Calculated properties

NaTlIn2I4 [#10]
functional: r2SCAN+rVV10 shifted to the HSE06 gap
refractive index n along [010] at λ = 589 nm: 2.69
refractive index at 589 nm at 35° to the c axis: 2.72
refractive index at 589 nm in a direction 54° from the a axis: 2.73

LiCaAlH6 [#163]
functional: r2SCAN shifted to the HSE06 gap
ordinary-ray index of refraction at a wavelength of 589 nm: 1.91
nc(589 nm): 1.89

C6H6S5 [#14]
functional: r2SCAN+rVV10 shifted to the HSE06 gap
refractive index at 589 nm in a direction 31° from the a axis: 1.90
refractive index n along [010] at λ = 589 nm: 2.20
refractive index at 589 nm at 30° to the c axis: 2.48

Ba5As2PO [#36]
functional: r2SCAN+rVV10 shifted to the HSE06 gap
n (E ∥ a, λ = 589 nm): 3.27
refractive index n along [010] at λ = 589 nm: 3.13
nc(589 nm): 2.83

Tl3IrF6 [#71]
functional: r2SCAN shifted to the HSE06 gap
n (E ∥ a, λ = 589 nm): 1.88
refractive index n along [010] at λ = 589 nm: 1.84
nc(589 nm): 1.88

Na3H2At [I4/mmm]
functional: r2SCAN shifted to the HSE06 gap + SOC
ordinary-ray index of refraction at a wavelength of 589 nm: 1.96
nc(589 nm): 1.97

magnesium sulfite (MgSO3) [#14]
functional: r2SCAN shifted to the HSE06 gap
refractive index at 589 nm at 3° to the c axis: 1.66
refractive index n along [010] at λ = 589 nm: 1.67
refractive index at 589 nm nearly normal to the bc plane: 1.74

InGaThCl6 [#163]
functional: r2SCAN+rVV10 shifted to the HSE06 gap
ordinary-ray index of refraction at a wavelength of 589 nm: 1.94
nc(589 nm): 1.88

Rb3AcBi2O6 [#164]
functional: r2SCAN shifted to the HSE06 gap
ordinary-ray index of refraction at a wavelength of 589 nm: 1.96
nc(589 nm): 1.90

PtAt2Br2 [#65]
functional: r2SCAN+rVV10 shifted to the HSE06 gap
n (E ∥ a, λ = 589 nm): 2.61
refractive index n along [010] at λ = 589 nm: 4.62
nc(589 nm): 5.33

K3Bi3SnS8 [R-3m]
functional: r2SCAN+rVV10 shifted to the HSE06 gap
ordinary-ray index of refraction at a wavelength of 589 nm: 2.95
nc(589 nm): 2.57

bismuth triazide (Bi(N3)3) [#2]
functional: r2SCAN shifted to the HSE06 gap + SOC
refractive index at 589 nm in a direction 29° from the a axis: 2.25
refractive index at 589 nm at 49° to the c axis: 2.62
n(589 nm) at 26° from the b axis: 2.72